Simulation summary

RPBE//r2SCAN+rVV10 predicts that the reaction H* + H* → H2(g) (recombinative desorption) at two neighbouring top atoms (C-H and C-H) on 4H-SiC(000-1):H (slab model with a 0.98 nm² lateral cell) (remark: not checked against measurements; its electronic state is in doubt) has a ΔE_rxn (adsorbed products, before desorption) of 3.96 eV and an energy of desorption of the gaseous product of -0.03 eV.

transition-state theory on r2SCAN+rVV10 gives the reaction C2F3O2* + H* → CF3COOH at a full inhibitor layer of CF3COOH (bound by CF3COOH + OH* → C2O2F3* + H2O; 3.4 per nm²) on a-SiO2 with a surface OH coverage of 4.1 per nm² (1.45 nm² of surface per supercell) (remark: this method missed its lab check on layers' densities and losses; a lower path may exist; one patch of a glass that a learned potential made; the adsorbed product is no minimum; the loss may only thin the layer; the products lie above the transition state; the slab has a lower form) a log10(r_net / s⁻¹) per site at 150 °C, competing reactions neglected of 1.6, a log10(r_net / s⁻¹) per site at 250 °C, competing reactions neglected of 4.8, a log10(r_net / s⁻¹) per site at 350 °C, competing reactions neglected of 6.8 and a log10(r_net / s⁻¹) per site at 450 °C, competing reactions neglected of 8.1.

rev-vdW-DF2 gives the reaction MoCpN* → MoN* + (Cp)* on Mo(111) (remark: this method puts whole depositions too far uphill) a reaction energy for separately adsorbed reactants and products of 0.43 eV.

ωB97M-V without VV10//ωB97X-D3(BJ) predicts that gaseous Ga(C5Me5) (name: (pentamethylcyclopentadienyl)gallium) has an electric dipole moment of 0.84 D.

r²SCAN predicts that wurtzite-type ZnO with lithium substituted on 16.7% and scandium on 16.7% of the cation sites (fully relaxed, single Zn32Li8Sc8O48 SQS, single domain) (remark: not checked against measurements) has an elastic constant C11 of 170 GPa, an elastic constant C12 of 106 GPa, an elastic constant C13 of 92 GPa, an elastic constant C33 of 123 GPa and an elastic constant C44 of 43 GPa.

r2SCAN+rVV10 gives the reaction Si-N + H2S → Si-SH + H-N of one molecule with one Si-N bond in Si44N62H26 supercell representing amorphous SiN:H with 20 at% H (lowest among the bonds of this kind examined) (remark: this method missed its lab check on reaction energies; the glass is a bond-switching model; includes a lasting rearrangement of the glass) an energy of reaction from the separated gas molecule and glass, negative when energetically favored of -1.08 eV.

LAK with a full core hole on r2SCAN geometries gives an O atom (of a hydroxyl; neighbours Zn at 1.94 Å (which has 4 O), In at 2.14 Å (6 O), Zn at 2.14 Å (5 O); H at 0.986 Å; 0.99 Å from the defect) at interstitial H (charge +1; as a hydroxyl; nearest metals In at 2.4 Å, Zn at 2.5 Å, Zn at 2.6 Å, In at 2.6 Å and Ga at 2.7 Å) in glassy InGaZnO4 (remark: such values missed their lab check; a learned potential made the glass) an O K-edge absorption onset shift relative to the same atom without the defect of 2.62 eV and an O K-edge XAS centroid shift vs. the same atom in the defect-free structure of 1.12 eV.

DD-r2SCAN predicts that a Si-on-N antisite defect next to a N vacancy (Si(N)–V(N)) in beta-Si3N4 (at N sites with 3 Si neighbors (average 1.73 Å) and 3 Si neighbors (average 1.74 Å), spin moment 1 μB in the +1 charge state and 0 μB in the 0 charge state, with the +1 charge state in a metastable structure) (remark: other motions may carry the capture; such barriers missed their lab check, and real ones can be far lower) has a Marcus barrier for hole capture in charge state 0 of 0.28 eV.

binary-encounter-Bethe (BEB) theory on Hartree-Fock orbitals with an ωB97M-V threshold predicts that gaseous TiF(OH) (name: fluoro(hydroxo)titanium) (remark: not checked against measurements; Hartree-Fock's electronic state may differ from DFT's) has a maximum total electron-impact ionization cross section of 6.23 Å² and an electron energy E_max at peak ionization cross section of 97 eV.

r²SCAN gives the C interstitial next to the O interstitial (C(i)–O(i)) in diamond cubic Si (charge 0, Cs symmetry, local vibrational mode: the 5th highest of 5) a ν_harm(¹⁸O) − ν_harm(¹⁶O) for isotopic substitution of the defect O of -4.9 cm^-1.

rev-vdW-DF2 gives an ordered monolayer of the phosphonic acid C6H7O3P (R-PO(OH)2 → RPO3* + H2, R = phenyl) on clean cobalt (0001) surface (packing density 3.17 molecules/nm², 1 per supercell) (remark: this kind of calculation missed its lab check; such changes were mostly too negative) a work function change upon coating of -1.64 eV.

LAK on r2SCAN geometries gives InGaZnO4:Sn (R3m) at a doping concentration of 7.7×10²⁰ cm⁻³ (6.25% of Ga replaced) (Ga and Zn on separate crystal planes, periodically arranged neutral dopants, cell fixed to the undoped r2SCAN one, spin-orbit interaction omitted) (remark: not checked against measurements) a ΔE_V on doping (host-core aligned) of -0.019 eV, a remaining spectral weight at the top of the valence band of 97 %, a tin character of the valence band edge of 0.0 %, a CBM shift upon doping, with host-core alignment of -0.104 eV, a retained spectral weight at the conduction band minimum (CBM) of 98 % and a percentage contribution of tin to the conduction band minimum (CBM) of 3.4 %.

r²SCAN predicts that a free-standing (100) nanofilm (thickness 1.16 nm) of Ir (#225) (6 atomic layers thick, top surface covered by an ordered oxygen overlayer at 6.7 atoms nm⁻²) (remark: not checked against measurements) has a [E(slab + n O) − E(slab) − (n/2) E(O2)]/n without ZPE of -1.95 eV.

r2SCAN + T-matrix and Boltzmann transport gives substitutional Ru on the Al site (Ru(Al)) in wurtzite AlN (#186) (charge state +1, free-carrier scattering neglected, defect concentration 1 × 10²⁰ cm⁻³) (remark: this method missed its lab check on dopants that give free carriers; the defect's scattering is probably a little low) a κ_lat perpendicular to c at room temperature of 131 W/(m K) and a lattice thermal conductivity along the c axis at room temperature of 129 W/(m K).

r2SCAN+rVV10 gives the reaction [C5H7O2]* + Ru(tmm)(CO)3 → [C5H7O2]Ru(tmm)(CO)2* + CO (Ru(tmm)(CO)3 = tricarbonyl(trimethylenemethane)ruthenium) at a full inhibitor layer of acetylacetone (enol) (bound by Hacac → C5H7O2* + ½ H2; 2.4 per nm²) on pristine Pt(111) (1.67 nm² of surface per supercell) (remark: not checked against measurements; an unconfirmed saddle) an E_TS relative to the separated reactants of 1.17 eV and an E_TS − E_IS, with the adsorbed state as initial state (IS) of 1.85 eV.

ωB97M-V//ωB97X-D3(BJ) predicts that the gas-phase dissociative electron attachment e⁻ + TiCl3(OEt) → TiCl3 + OEt⁻ (remark: not checked against measurements) has a thermodynamic threshold energy at 0 K of 2.28 eV.

transition-state theory on r2SCAN+rVV10 gives the reaction Si-C + H2O → Si-OH + H-C of one molecule with one Si-C bond in amorphous organosilica (SiCOH) with a quarter of its siloxane linkages replaced by Si-CH2-Si (represented by Si32C16O48H32) (site selected for a low-lying product state, Si–C distance 1.87 Å, first shell of 2 O and 2 C for the attacked Si, 2 H and 2 Si for the leaving C, Si–C–neighbor angles 107°, 111°, 116°) (remark: not checked against measurements; the glass is a bond-switching model; may be several orders of magnitude too high; no tunnelling or back reaction) a decadic logarithm of the rate coefficient in s⁻¹ for a molecule in the site neighbouring the bond at 25 °C of -24.0 and a common logarithm of the rate per bond in s⁻¹ at sorption equilibrium with 1 bar of gas at 25 °C of -24.0.

r²SCAN predicts that self-trapped holes (a peroxide at charge +2) in amorphous In-Ga-Zn oxide (In:Ga:Zn = 4:2:3) (on atoms within a few Å of an O site at the top of the valence band, originally bonded to Zn at 1.90 Å, In at 2.04 Å, In at 2.17 Å, Fermi level at the conduction band minimum, against the perfect film) (remark: a learned potential made the glass; not checked against measurements, and a related check on crystals missed; one site in one model) has a formation energy in charge state +2 of 1.91 eV.

transition-state theory on r2SCAN+rVV10 with RPBE's prefactor gives Ni(111) with a single Ni adatom (remark: this method missed its lab check on barriers; only a scale, as the barrier is under 3 kT) a hopping rate per path in the easiest direction at 100 °C of 1.2e+11 s⁻¹, a hopping rate per path in the easiest direction at 250 °C of 2.7e+11 s⁻¹ and a hopping rate per path in the easiest direction at 400 °C of 4.4e+11 s⁻¹.

r2SCAN+rVV10 predicts that an SnS-type monolayer of SnS (at -2% biaxial strain, uniform polarization reversal at fixed lattice, s is the path length over all atoms) (remark: not checked against measurements) has a polar displacement of the metal atoms along the armchair direction at s = 0.12 Å of 0.30 Å, a polar displacement of the metal atoms along the armchair direction at s = 0.26 Å of 0.19 Å, a polar displacement of the metal atoms along the armchair direction at s = 0.38 Å of 0.10 Å, a polar displacement of the metal atoms along the armchair direction at s = 0.47 Å of 0.05 Å and a polar displacement of the metal atoms along the armchair direction at s = 0.6 Å of 0.00 Å.

r²SCAN predicts that interstitial Au in TiAlN2 (I41/amd) (an ordered alloy) has a Bader charge on Au of -0.41 e, an Au site moment, m(Au) of 0.0 Bohr magnetons, a relaxation volume of 30.5 Å^3, a d_min(Au-N) of 1.96 Å, a d_min(Au-Al) of 2.22 Å and a d_min(Au-Ti) of 2.44 Å.

HSE06 predicts that Ir on a lattice site (Ir(Ge)) in α-Ge (total spin moment of 1 μB in the 0 charge state and 0 μB in the -1 charge state) (remark: the spin is unsure) has a (0/1-) thermodynamic transition level above the valence band edge of 0.49 eV and a (0/1-) thermodynamic transition level below the conduction band edge of 0.30 eV.

rev-vdW-DF2 gives the reaction CH3CH2CH2CH3* → CH3CH2CH2CH2* + H* on Rh(111) a stretched C-H bond length in the TS geometry (bond breaking) of 1.56 Å, a transition-state imaginary-mode wavenumber with immobile slab atoms, sign dropped of 912 cm^-1, a Bader charge on the adsorbate in the transition state (net) of 0.01 e and an E_ZPE(TS) − E_ZPE(IS) of -0.14 eV.

rev-vdW-DF2 predicts that the surface reaction CHCHC_ads → CHC_ads + CH_ads over Ru(10-11) (remark: this method missed its lab check) has a barrier height from the adsorbed reactant to the transition state of 0.54 eV.